Computed values

compound, space group, case, method, result
Cu4Ag2Al9, C2, -, PET-MAD-S 1.6 (machine-learned potential), formation energy -0.1 eV/atom
W2MoSe6, P-6m2, "biaxial ε_∥ = -1.5%, (0001) plane", rev-vdW-DF2, "energy relative to the unstrained cell 6.770 meV/atom; mean in-plane stress, positive in tension -3.402 GPa"
Ti3Pd2PtIn3, P-62m, [0001] axis strained uniaxially by +3.6%, HISS, calculated band gap 0.0 eV
Al5As4Sb, Imm2, -, PET-MAD-S 1.6 (machine-learned potential), elastic Debye temperature 356.3 K
MgLaYAl, F-43m, -, MACE-MPA-0 (machine-learned potential), volume 27 Å³/atom
La3TiO, Pm-3m, -, SevenNet-0 (machine-learned potential), shear modulus (Hill average) 13.48 GPa; Young's modulus (Hill average) 37.19 GPa; elastic constant C11 67.37 GPa; elastic constant C12 43.49 GPa; elastic constant C44 14.62 GPa; highest zone-centre vibration of the computed cell 129.8 cm⁻¹
AuAl, P21/m, -, r2SCAN+SOC, volume 17 Å³/atom
K2CdGeSe4, I-4, -, DFT-PBEsol, volume 30 Å³/atom